Simulation summary

We ran r2SCAN+U on monoclinic Co2P3O10 in P21/m, #11 and found that its mean atomic volume is 11.4 Å^3/atom. When monoclinic TlAlP2S7 in C2, #5 is calculated with DFT-r2SCAN, the mean atomic volume is 23.8 Å^3/atom. When Rh3B in Imm2 is calculated with DFT-r2SCAN, the mean atomic volume is 12.2 Å^3/atom. When hexagonal LaAuSi in P63/mmc, #194 is calculated with DFT-r2SCAN, the mean atomic volume is 23.4 Å^3/atom. We ran DFT-r2SCAN on NbNiRuZn in F-43m and found that its mean atomic volume is 13.9 Å^3/atom. When orthorhombic Pu2O(AsO4)2 in C2221, #20 is calculated with r2SCAN+U, the mean atomic volume is 16.4 Å^3/atom. When monoclinic Cs4H2IBr in P2/m, #10 is calculated with r2SCAN+rVV10, the mean atomic volume is 41.0 Å^3/atom. When rhombohedral Sc8SiSe4S3 in R-3m, #166 is calculated with DFT-r2SCAN, the mean atomic volume is 19.4 Å^3/atom. We ran DFT-r2SCAN on AgPaSiO5 in C2/c and found that its mean atomic volume is 15.1 Å^3/atom. We ran DFT-r2SCAN on tetragonal Ce5O4N in I4/m, #87 and found that its mean atomic volume is 15.9 Å^3/atom. When HfNi7As2 in I4/mmm is calculated with DFT-r2SCAN, the mean atomic volume is 13.0 Å^3/atom. When trigonal NaPuSnBr6 in P-31c, #163 is calculated with r2SCAN+rVV10, the mean atomic volume is 32.9 Å^3/atom.